NiRhP (No. 129), (111) surface, nonmagnetic calculation / r2SCAN / E_surf 1.60 J m⁻²
ZrPd2Cd (No. 225), (110) surface / r2SCAN / E_surf 1.42 J m⁻²